monoclinic Sb2O3 in P21/c by DFT-PBEsol → formation energy -1.37 eV per atom; vs measured: Sb2O3 (cubic, Fd-3m): formation enthalpy -708.8 kJ/mol (298 K)
orthorhombic BaCdS2 in Pnma, substitutional thallium impurity at the cadmium site (TlCd), on 1 of 8 sublattice sites by DFT-r2SCAN → largest on-site spin moment 0.190 μ_B
(100)-oriented tetragonal CoPtCu surface in I4mm, 6.7 Å thick film by DFT-PBEsol → vacuum work function 4.81 eV
rhombohedral ordered In0.5Ga0.25Al0.25As in R3m, neutral antisite aluminum on the indium sublattice (AlIn) (site 1 of 2), 32-site supercell, all Δμ = 0 relative to the elemental phases by PBEsol+D3 (remark: doubtful: it includes the strain energy of another functional's geometry) → defect formation enthalpy ΔH_f -0.51 eV